First-principles data

a-InGaZnO4 obtained at a quenching rate of 270 K ps⁻¹, O atom (bonded to 1 In, 1 Ga and 1 Zn; 3.82 Å from the defect) at an O vacancy (charge +2; the missing O was bonded to 1 In, 1 Ga and 2 Zn; nearest metals In at 2.2 Å, Ga at 2.4 Å, Zn at 2.4 Å, Zn at 2.5 Å and In at 3.6 Å) / HSE06 on r2SCAN geometries (remark: such values missed their lab check; a learned potential made the glass; the sign means little, as η is near 1) / ¹⁷O quadrupole coupling C_Q (eQV_zz/h) -4.65 MHz